1. D023 HfAl3 (space group I4/mmm), (100) surface, 4.0 Å film: DFT-PBE D(E) averaged from about 0.2 eV below to about 0.2 eV above EF 0.552 states/eV per atom
2. (11-20) hexagonal BiAu2In surface (space group P-6m2), 6.6-Å-thick slab: DFT-PBE (remark: doubtful) D(E) averaged from about 0.2 eV below to about 0.2 eV above EF 0.567 states/eV per atom
3. (010) orthorhombic WTa surface (space group Cmmm), 13.7-Å-thick slab: DFT-PBEsol D(E) averaged from about 0.2 eV below to about 0.2 eV above EF 0.815 states/eV per atom
4. (001) monoclinic Co2FeSe4 surface (space group C2/m), 5.4-Å-thick slab: DFT-PBE D(E) averaged from about 0.2 eV below to about 0.2 eV above EF 1.113 states/eV per atom, spin polarization P close to the Fermi level -18.08 %, largest on-site spin moment 1.998 Bohr magnetons